Simulation summary

At the GGA-PBEsol level, Au3FrS2 [No. 12] shows a mean electronic relative permittivity of 5.934 and a long-wavelength refractive index (mean over directions) of 2.436. According to r2SCAN+D3(BJ), TaAsO5 [No. 129] has a mean electronic relative permittivity of 3.967, a long-wavelength refractive index (mean over directions) of 1.992 and a birefringence (extraordinary less ordinary index) of 0.034. According to HLE16, GaAl3S3Se3 [No. 146] has a mean electronic relative permittivity of 7.737 and a long-wavelength refractive index (mean over directions) of 2.781. At the GGA-PBEsol level, Hg2Tl2RbCsS4 [No. 3] (+1% biaxial strain parallel to (001), zero out-of-plane strain) shows a mean electronic relative permittivity of 5.199 and a long-wavelength refractive index (mean over directions) of 2.280. According to r2SCAN+D3(BJ), Ga3AlMg4As4O4 [No. 1] has a mean electronic relative permittivity of 7.061 and a long-wavelength refractive index (mean over directions) of 2.657. At the GGA-PBEsol level, Cd3Mg2S5 [No. 166] (+2% biaxial strain parallel to (10-10), zero out-of-plane strain) (remark: doubtful) shows a mean electronic relative permittivity of 7.608 and a long-wavelength refractive index (mean over directions) of 2.758. According to GGA-PBEsol, Al2GaAs2Sb [No. 44] (remark: doubtful) has a mean electronic relative permittivity of 11.98, a mean lattice thermal conductivity at 300 K of 27.76 W/(m K), a mean lattice thermal conductivity at 300 K with a single isotope of each element of 28.14 W/(m K) and a long-wavelength refractive index (mean over directions) of 3.461. According to EV93, Mg4GeTe3S2 [Cm] (remark: doubtful) has a mean electronic relative permittivity of 18.35 and a long-wavelength refractive index (mean over directions) of 4.284.